Calculated properties

* Zr2PSeS in P2/m, No. 10: PET-OMat-S (machine-learned potential) (remark: doubtful: it includes the strain energy of another functional's geometry) formation energy -1.44 eV/atom
* Sr2Sc3InO8 in Cm, +2.25% biaxial strain in the (100) plane, other dimensions held: GGA-PBEsol computed band gap 3.04 eV
* ZrTa2Ru in P4mm, No. 99: HSE06 hybrid DFT elastic Debye temperature 338.2 K
* La3As2Sb in P-3m1, No. 164: HSEsol bulk modulus 68 GPa
* B7NAs6 in R3, No. 146: DFT-LDA computed band gap 1.59 eV
* TaVSi2Sb2 in P4mm, No. 99: HSE06 hybrid DFT formation energy -0.39 eV/atom
* YIn4P5 in I-4m2, No. 119: optB86b-vdW electron effective mass 0.09 m_e
* Ti2Rh in I4/mmm, No. 139, -3.6% biaxial strain in the (001) plane: HISS mean Fermi velocity 5.785 10⁵ m/s, energy relative to the unstrained cell 43.33 meV/atom, mean in-plane stress, positive in tension -12.83 GPa
* InGaAlSb2As in Cc, No. 9: GGA-PBEsol formation energy -0.16 eV/atom
* HfScAg8 in P4/m, No. 83: r2SCAN meta-GGA lowest optical phonon at the zone centre (negative if imaginary) 80.23 cm⁻¹
* two-layer pseudowollastonite (CaSiO3), -1.2% uniaxial strain along [001]: r²SCAN+D3(BJ)-ATM computed smallest direct gap 5.516 eV
* ScAgGa2 in P4/mmm, No. 123: GGA-PBEsol volume 17.1 Å³/atom
* MoP in P-6m2, No. 187, +3% biaxial strain in the (11-20) plane: r2SCAN meta-GGA lowest optical phonon at the zone centre (negative if imaginary) 360.1 cm⁻¹
* TiSi5C6 in R3, No. 146: PET-OMAD-S (machine-learned potential) (remark: without LO-TO splitting) highest zone-center phonon 804 cm-1
* HfCo2Cu in P4/mmm, No. 123, on the lattice of HfRh2Cu: DFT-LDA density of states within about 0.2 eV of the Fermi level 1.064 states/eV per atom, mean Fermi velocity 1.717 10⁵ m/s, spin polarisation near the Fermi level -76.84 %, largest spin moment on one atom 0.441 μB
* NiAgBi4 in P4/mmm, No. 123: GGA-PBEsol lowest optical phonon at the zone centre (negative if imaginary) 42.62 cm⁻¹